Simulation summary

Crystal & Case & Method & Remark & Result \\
\hline
α-cristobalite SiO2(101) with 4.9 single silanols per nm² & etch step (*O)3SiF + HF(g) + H2O(g) → (*O)2SiF2 + *OH + H2O(g) (HF breaking the Si-O back bond, with H2O as the proton's relay), 1.63 nm² cell & RPBE//r2SCAN+rVV10 & not checked against measurements; a better way to the gas may need less & desorption energy of the gaseous product 0.15 eV \\
(111)-oriented silicon in which every top surface atom carries one H atom & etch step (*Si)3SiH + I(g) → (*Si)3Si• + HI(g) (I• taking H), 1.15 nm² surface cell & HSE06-D3(BJ)//r2SCAN+rVV10 with a CCSD(T) cluster correction & not checked against measurements; the product is barely a minimum & desorption energy of the gaseous product 0.23 eV \\
hydroxylated hexagonal La2O3(0001) surface with 10.0 OH/nm² & reaction O-Hf(C5H5)(NMe2)2* + H2O → O-Hf(C5H5)(NMe2)(OH)* + HNMe2 (co-reactant's ligand exchange; following O-H* + HfCp(NMe2)3 → O-Hf(C5H5)(NMe2)2* + HNMe2; the grafted Hf is bonded to one O and one OH of the surface), 1.20 nm² surface cell & RPBE//r2SCAN+rVV10 & not checked against measurements; includes a rearrangement after desorption; other bonds change too & desorption energy of the gaseous product -1.55 eV \\
H-terminated Si(001)-(2×1) with a subsurface P neighbour (one atom, just below the reaction site) & reaction H* + H* → H2(g) (recombinative desorption) at the two atoms of one dimer (Si-H and Si-H), 2.36 nm² surface cell & HSE06-D3(BJ)//r2SCAN+rVV10 & not checked against measurements & desorption energy of the gaseous product 0.06 eV \\
Nb(110) with 3.3 F per nm² on its terrace & etch step *NbOF2 + *F → NbOF3(g) (the Nb is an adatom, and takes F from the terrace), 1.23 nm² cell & rev-vdW-DF2//r2SCAN+rVV10 & not checked against measurements & desorption energy of the gaseous product (from its lowest adsorbed form found) 3.05 eV \\
bare (110) surface of rutile TiO2 & etch step *OH + *OH → *O + H2O(g) (H2O forming from OH and a neighbouring OH; once the site has reacted with 2 HBr), 1.15 nm² surface cell & ωB97M-V//r2SCAN+rVV10 & not checked against measurements; a better way to the gas may need less; sensitive to the slab's thickness & desorption energy of the gaseous product 1.78 eV \\
otherwise H-covered GaN(0001) & reaction NH3(g) + CH3* → NH2* + CH4(g) (exchange with a surface group; the molecule's H atom bonds to the surface group's C atom, and the rest of the molecule stays on the surface) at a surface Ga atom, H on three top atoms in four, a neighbouring Ga bears H, 1.05 nm² cell & ωB97M-V//r2SCAN+rVV10 & not checked against measurements; includes a rearrangement after desorption & desorption energy of the gaseous product -0.02 eV \\
OH/NH-terminated β-Si3N4(0001) (6.0 OH/nm², 6.0 NH/nm²) & etch step (*N)2(*NH)SiF + HF(g) + HF(g) → (*N)(*NH)SiF2 + *NH + HF(g) (HF breaking the Si-N back bond (to *N), with a second HF as the proton's relay), 1.50 nm² surface cell & HSE06-D3(BJ)//r2SCAN+rVV10 with a CCSD(T) cluster correction & not checked against measurements; a better way to the gas may need less; the surface is metastable, as it has a lower form & desorption energy of the gaseous product 0.22 eV \\
a-HfO2 with 6.7 OH/nm² & etch step *Hf + *OH + HF(g) → *Hf-F + H2O(g) (HF turning OH into H2O), 1.19 nm² surface cell & rev-vdW-DF2//r2SCAN+rVV10 & not checked against measurements; a better way to the gas may need less; one patch of a glass that a learned potential made; other bonds change too & desorption energy of the gaseous product 0.83 eV \\
O-covered Mo(110) (8.0 O atoms per nm² on the terrace) & etch step *MoO + *O → MoO2(g) (the Mo is an adatom, and takes O from the terrace), 1.12 nm² surface cell & RPBE//r2SCAN+rVV10 & not checked against measurements; the open-shell product is less sure & desorption energy of the gaseous product 2.98 eV; desorption energy of the gaseous product (from its lowest adsorbed form found) 3.57 eV \\
Si0.5Ge0.5(001)-(2×1) at the Si in-plane lattice parameter (ε = −2.0%), otherwise clean & reaction H* + H* → H2(g) (recombinative desorption) at neighbouring atoms of two dimers in one row (Si-H and Ge-H), 2.36 nm² surface cell & rev-vdW-DF2//r2SCAN+rVV10 & not checked against measurements; includes a rearrangement after desorption; one random arrangement of the alloy & desorption energy of the gaseous product -0.20 eV \\
AlN(10-10) terminated by Al–NH2 and N–H groups (one per surface Al and N, respectively) & reaction NH2* + aniline → NHPh* + NH3 (surface group's replacement), 0.93 nm² supercell & r2SCAN+rVV10 & not checked against measurements; includes a rearrangement after desorption & desorption energy of the gaseous product -1.06 eV \\
W(110), with half a layer of O in threefold hollows (2×1) & etch step *W + *OH + HCl(g) → *W-Cl + H2O(g) (HCl turning OH into H2O; once the site has reacted with 1 HCl), 1.13 nm² surface cell & RPBE//r2SCAN+rVV10 & not checked against measurements; a better way to the gas may need less & desorption energy of the gaseous product 0.03 eV \\
a-Ta2O5 (4.7 OH/nm²) & etch step *Ta + *OH + HF(g) → *Ta-F + H2O(g) (HF turning OH into H2O), at a site with one Ta that starts bonded to O at 1.88, O at 1.93, O at 1.98, O at 2.01, O at 2.02 and O at 2.14 Å, 1.27 nm² cell & rev-vdW-DF2//r2SCAN+rVV10 & not checked against measurements; a better way to the gas may need less; one patch of a glass that a learned potential made; the surface is metastable, as it has a lower form & desorption energy of the gaseous product 1.16 eV \\
otherwise clean Si(001)-2×1 with one As atom as the first atom's dimer partner & reaction H* + H* → H2(g) (recombinative desorption) at neighbouring atoms of two dimers in one row (Si-H and Si-H), 2.36 nm² surface cell & HSE06-D3(BJ)//r2SCAN+rVV10 & not checked against measurements; a bare dimer is flat rather than buckled in some state; includes a rearrangement after desorption & desorption energy of the gaseous product -0.05 eV \\
Ir(111) with 3.9 O per nm² on its terrace & etch step *IrO + *O → IrO2(g) (the Ir is an adatom, and takes O from the terrace), 1.02 nm² cell & RPBE//r2SCAN+rVV10 & not checked against measurements; a structure isn't fully relaxed; the open-shell product is less sure & desorption energy of the gaseous product (from its lowest adsorbed form found) 2.73 eV \\